Si(100)-(2×1), with one Cl on each dimer atom, surface Si atom (bonded to Cl and 2 Si, and to O of the adsorbate; 1.9 Å below the adsorbate-free surface's top heavy atom) beside reacted HCHO (inserted into a surface Si-Si bond), coverage 0.85 per nm² | r2SCAN ΔSCF on r2SCAN+rVV10 geometries (remark: other products may be lower) | Si 2p3/2 binding energy (referenced to the vacuum level of the adsorbate-free surface, calibrated to one measured line) 106.44 eV | E_B(Si 2p3/2) − E_B(substrate Si 2p3/2) 1.52 eV | Si 2p3/2 initial-state shift vs. the substrate line 0.94 eV | final-state contribution to the Si 2p3/2 core-level shift relative to the substrate peak 0.58 eV